Crystal & Space group & System & Method & Remark & Smallest-magnitude principal value of the ⁶⁹Ga hyperfine tensor [MHz] & Intermediate-magnitude principal value of the ⁶⁹Ga hyperfine tensor [MHz] & Principal value of A(⁶⁹Ga) with the greatest magnitude [MHz] \\
\hline
beta-Ga2O3 & C2/m & In on Ga's site next to Mg on Ga's site, charge +1, spin 1, on the Ga site with 6 O at a mean 2.00 Å and the Ga site with 6 O at a mean 2.00 Å, about C1 symmetry, nucleus: Ga with 4 O at 1.81 to 1.92 Å, 1.92 Å from the atom with the most spin & HSE06 & the isotropic part lacks core polarization & -36.9 & -39.2 & -41.0 \\
GaN (gallium mononitride) & - & complex of Ga-site Al and F at an interstitial site (Al_{Ga}–F_{i}), charge 0, spin 1/2, about Cs symmetry, nucleus: Ga with 4 N at 1.96 to 1.97 Å, 2.56 Å from the atom with the most spin & HSE06 & this charge is never the stable one; the isotropic part lacks core polarization & -51.0 & -54.9 & -56.1 \\